Computed values

Task: estimate the PBEsol result for LiBiV2O7 (space group C2, monoclinic) (+0.8% uniaxial strain along [001]).
Answer: lattice constant a 7.097 Å, lattice constant b 8.706 Å, lattice constant c 4.957 Å, density 4.720 g/cm³, mean distance to the nearest neighbour 1.789 Å and shortest distance from Bi to its first shell of neighbours 2.215 Å